Computed values

compound  space group  system  measured  method  theoretical band gap [eV]
orthorhombic Pd4Ni  Fmmm, orthorhombic  -  -  HSE06 hybrid DFT  0.00
LaRu2In2C  P4/mmm  -  -  r2SCAN+SOC  0.00
BeCa3O4  I-42m  -  -  r2SCAN+D3(BJ)  4.41
tetragonal AgTl2AsTe2  I-4m2, tetragonal  -  -  HSE06 hybrid DFT  0.00
trigonal Na2LiRhH6  P-3m1, trigonal  (0001) in-plane biaxial strain of -0.8%  -  r2SCAN meta-GGA  3.28
tetragonal KAuC2  P4_2/mmc, tetragonal  -  -  evGW@r2SCAN  4.05
orthorhombic TaNb2Co2Mo  Cmmm, orthorhombic  fixed TaNb2W2Mo cell  -  DFT (PBEsol)  0.00
trigonal LiSnAs  P3m1, trigonal  -  -  HSE06 hybrid DFT  0.31
In2AlGaP3As  Cm  -1% biaxial strain in the (010) plane  -  SCAN  1.35
cubic Li2IrGa  F-43m, cubic  -  -  HISS  0.00
monoclinic CdAlSiN3  P2_1, monoclinic  -  -  r2SCAN meta-GGA  2.46
orthorhombic nickel monoboride  Pnma, orthorhombic  -  NiB (Cmcm): band gap 0 eV (metallic, no gap)  r2SCAN meta-GGA  0.00
monoclinic La2CrMoO8  C2, monoclinic  [001] axis strained uniaxially by +2%  -  DFT (PBEsol)  0.00
tetragonal LiTlS2  P-4m2, tetragonal  -  -  HSE06 hybrid DFT  1.82
monoclinic La2HfZrN2O4  C2, monoclinic  -  -  r2SCAN+D3(BJ)  2.77
TaWS3Se  P3m1  -  -  DFT-LDA  0.00
rhombohedral Sr3Zn3BiAs2H3  R3, rhombohedral  under an applied pressure of 2.5 GPa  -  HSE06 hybrid DFT  1.90
monoclinic MgThI2Br4  C2/m, monoclinic  -  -  HSE06+D3(BJ)  3.98
rhombohedral Li3MoO3F3  R3, rhombohedral  under an applied pressure of 1.5 GPa  -  HSE06 hybrid DFT  5.64
Mg3Cd4S5Se2  R3m  on the lattice of Mg3Zn4S5Se2  -  HSE06 hybrid DFT  2.92
NaMg2InS4  I-42m  -  -  HSE06 hybrid DFT  3.73
tetragonal Lu5Co4Cu  P4/mmm, tetragonal  -  -  HSE06 hybrid DFT  0.00
monoclinic Ba9TeSe2  C2/m, monoclinic  -  -  vdW-DF3-opt2  0.00
PtPdAgGa  P4mm  -  -  HSE06 hybrid DFT  0.00
tetragonal Ti3MoWAl  I4/mmm, tetragonal  -  -  HISS  0.00
monoclinic gallium(III) selenide  C2/m, monoclinic  -  Ga2Se3 (β, Cc): band gap 2.04 eV (77 K, indirect, electroabsorption)  revM06  3.50
tetragonal ZrGa  P4/mmm, tetragonal  fixed ZrAl cell  -  DFT (PBEsol)  0.00
hexagonal TaCuGe  P6_3/mmc, hexagonal  fixed ZrCuGe cell  -  HISS  0.00
rhombohedral In2Al3P3Sb2  R3m, rhombohedral  -  -  B3LYP  0.83
orthorhombic InAl3P2Sb2  Cmm2, orthorhombic  -  -  TASK  1.36
monoclinic Rb2CsKAg4S4  C2/m, monoclinic  (100)-plane biaxial strain: +2%, cell clamped out of plane  -  HSE06 hybrid DFT  1.32
orthorhombic ZnHgS2  Pmn2_1, orthorhombic  (001)-plane biaxial strain: +1.5%, cell clamped out of plane  -  HSE06 hybrid DFT  1.45